First-principles data

Crystal, System, Theory, Remark, Result
"transfer of one hydrogen atom from SiH3CH3* to the surface, leaving SiH2CH3*, on NiSi(111) (Ni/Si-terminated, 5.2 preadsorbed CH3/nm²)", A = 1.16 nm², harmonic transition-state theory on optB88-vdW//rev-vdW-DF2, the same calculation in rev-vdW-DF2 missed its lab check on clean surfaces' barriers; DFT didn't follow the whole path, "log10 of the forward rate constant in s⁻¹ (200 °C) 2.9; log10 of the forward rate constant in s⁻¹ (300 °C) 4.1; log10 of the forward rate constant in s⁻¹ (400 °C) 5.0; log10 of the backward rate constant in s⁻¹ (300 °C, per site at unit coverages) 7.6"
a-HfO2/a-SiO2 stack, O atom (bonded to 1 Si at 1.62 Å and 1 Hf at 1.98 Å with an angle of 130°; 2.4 Å from the defect's centre; 1.5 Å into the amorphous SiO2 from the interface) at interstitial H (charge -1; 1.5 Å into the amorphous SiO2 from the interface) in a stack, PBEsol ΔSCF on HSE06 geometries, atoms' shifts narrowly missed their lab check; one small model of the interface, core-level O 1s binding-energy shift (relative to the same atom without the defect) -2.35 eV; initial-state part of the O 1s shift (relative to the same atom without the defect) -2.15 eV; final-state (screening) part of the O 1s shift (relative to the same atom without the defect) -0.20 eV